Formula	Symmetry	Case	Functional	Remark	γ_surf [J m-2]
LaAuCuGa2 (110) surface	P4/nmm, #129	6.5 Å slab	DFT-HSE06	doubtful: it includes the strain energy of another functional's geometry	1.2
Rb2AgNbS4 (010) surface	Fddd, #70	6.8 Å slab	DFT-r2SCAN	-	0.2
AuCu2Sn3	P-3m1	(10-10) surface, 10.9 Å film	DFT-PBEsol	-	0.9
ScInSe2 (11-20) surface	R3m, #160	7.6 Å slab	DFT-PBEsol	-	0.5
BaAuSbTe3 (010) surface	P21/m, #11	6.7 Å slab	vdW-DF2	doubtful: it includes the strain energy of another functional's geometry	0.3
Ba2SrFeO6 (100) surface	I4/m, #87	5.9 Å slab	DFT-PBEsol	-	0.8
HfVGa	P4/nmm	(100) surface, 9.2 Å film	DFT-PBEsol	-	2.4
La5SnTe4 (110) surface	I4/m, #87	14.4 Å slab	HSE03	doubtful: it includes the strain energy of another functional's geometry	0.6
Pd5Zn2Al (100) surface	I4/mmm, #139	10.0 Å slab	DFT-PBEsol	-	1.7
PdNiAu6	I4/mmm	(100) surface, 10.1 Å film	DFT (LDA)	doubtful: it includes the strain energy of another functional's geometry	1.9
Ni4AgAl5	P4/mmm	(110) surface, 6.1 Å film	DFT-PBEsol	-	1.6
Au3CuIn2Sn6 (10-10) surface	P-3m1, #164	3.8 Å slab	rev-vdW-DF2	doubtful: it includes the strain energy of another functional's geometry	0.6
Ga3AlSeTe5 (010) surface	Cm, #8	8.3 Å slab	WC	doubtful: it includes the strain energy of another functional's geometry	0.3
Sr2NiCu	P63/mmc	(10-10) surface, 10.8 Å film	PET-OMat-S (machine-learned potential)	-	0.6
Ti3C (100) surface	Immm, #71	9.1 Å slab	BLYP	doubtful: it includes the strain energy of another functional's geometry	2.1
YPt2GaGe (100) surface	P4/nmm, #129	4.1 Å slab	DFT-HSE06	doubtful: it includes the strain energy of another functional's geometry	1.2
CsCl-type TmAu (110) surface	Pm-3m, #221	7.5 Å slab	SevenNet-0 (machine-learned potential)	-	0.8
Rb2Te5 (110) surface	C2/m, #12	20.2 Å slab	r2SCAN+SOC	doubtful: it includes the strain energy of another functional's geometry	0.1
LaAlGe2 (001) surface	Cmcm, #63	11.8 Å slab	r2SCAN+SOC	doubtful: it includes the strain energy of another functional's geometry	0.5
PdAuAl4 (101) surface	P4/mmm, #123	10.3 Å slab	r2SCAN+D3(BJ)-ATM+SOC	doubtful: it includes the strain energy of another functional's geometry	1.4
Zn3SeTe2 (10-10) surface	P63mc, #186	7.2 Å slab	DFT-r2SCAN	-	0.3
Ru2CoAl3 (101) surface	P4/mmm, #123	11.1 Å slab	SevenNet-l3i5 (machine-learned potential)	-	2.4
IrAg2CuAl4 (11-20) surface	P3m1, #156	10.5 Å slab	DFT-HSE06	doubtful: it includes the strain energy of another functional's geometry	1.3
Rb2HOCl (100) surface	P21/m, #11	12.5 Å slab	DFT-r2SCAN	-	0.2
Y2PdGe (010) surface	Amm2, #38	3.9 Å slab	WC	doubtful: it includes the strain energy of another functional's geometry	1.5
ScPtGaAl	Cmc21	(010) surface, 9.7 Å film	MACE-MPA-0 (machine-learned potential)	-	1.3
Pb3S2Se (001) surface	Immm, #71	12.7 Å slab	SG4	doubtful: it includes the strain energy of another functional's geometry	0.4
BaZnCl4 (001) surface	Pbcn, #60	6.8 Å slab	HSE12	doubtful: it includes the strain energy of another functional's geometry	0.1
MnRhTe (110) surface	F-43m, #216	10.7 Å slab	HSEsol	doubtful: it includes the strain energy of another functional's geometry	1.1
MnSe	P63mc	(10-10) surface, 7.2 Å film	DFT-r2SCAN	not the ground state	0.4
RhPdAs (100) surface	P4/nmm, #129	9.6 Å slab	MS-B86bl	doubtful: it includes the strain energy of another functional's geometry	1.3
LaIrSn (10-10) surface	P-62m, #189	19.3 Å slab	optB86b-vdW	doubtful: it includes the strain energy of another functional's geometry	1.3